Computed values

Task: estimate the r²SCAN+rVV10 result for In2SbSe2 in C2/m.
Answer: average volume per atom 28.3 Å³ per atom

Task: estimate the r²SCAN+rVV10 result for La8Mg2P3S6 in P2/m.
Answer: theoretical density 5.12 g/cm^3, decomposition energy (negative if stable) 24 meV atom⁻¹, cohesive energy 5.57 eV/atom and DOS at the Fermi level 0.43 per eV per atom

Task: estimate the r²SCAN result for Zr2Rh5PtB in I4mm.
Answer: total magnetic moment per atom 0.00 Bohr magnetons per atom

Task: estimate the r²SCAN+U result for LiFeAl4O8 in F-43m.
Answer: elastic shear modulus 102 GPa and Young's modulus E 260 GPa

Task: estimate the r²SCAN result for CuBe2AlO4 in P-3m1.
Answer: elastic shear modulus 119 GPa and Young's modulus E 300 GPa

Q: What does PET-OMat, anharmonic (SCPH), on a structure that the potential relaxed and DFT didn't give for MnO in Fm-3m (temperature: 300)?
A: The MLIP-based SCPH lowest static phonon frequency of the superlattice at 300 K is 74 cm^-1, the lowest cell-doubling ω_static (SCPH, 300 K, MLIP) is 136 cm^-1, the lowest static optical phonon frequency at Γ, if that mode is polar (SCPH, ML potential, 300 K) is 248 cm^-1, the anharmonicity measure σ including zero-point motion at 300 K from SCPH with a machine-learned potential is 0.26, the vibrational free energy at 300 K from SCPH with a machine-learned potential is 17.1 meV atom⁻¹ and the temperature above which the structure is dynamically stable by SCPH with a machine-learning interatomic potential is 0.0 K.

Q: What does r²SCAN, with independent particles give for SrOs3RhB4 in Pc (gap: HSE06, wavelength: 365, period: 100, width: 30, height: 150)?
A: The Re(ñ) of the film at 365 nm is 3.24 and the thin-film extinction coefficient (k) at λ = 365 nm is 2.44.

Task: estimate the HSE06+D3 result for SiSF8 in Cmm2.
Answer: calculated energy gap 7.02 eV